DFT results

crystal, case, theory, remark, potential energy relative to the slab at rest and the projectile at infinity [eV]
"Si(100)-(2×1), with one H on each dimer atom", "one impact of a neutral 50 eV Ar atom, incident along the normal, on a line that passes 0.35 Å from H 1.4 Å above the top and 0.28 Å from Si at the top, slab at 0 K, at the moment of the greatest force on the projectile", RPBE on r2SCAN geometries, "not checked against measurements; one trajectory, not a mean", 18.79
restructured a-Si3N4 with NH2 and NH, "one impact of a neutral 35 eV Ar atom, incident along the normal, aimed at a point 0.1 Å from the highest Si atom, on a line that passes 0.60 Å from H 0.7 Å above the top and 0.66 Å from N at the top, slab at 0 K, at the moment of the greatest force on the projectile", RPBE on r2SCAN geometries, "not checked against measurements; one trajectory, not a mean; a learned potential made the glass", 10.24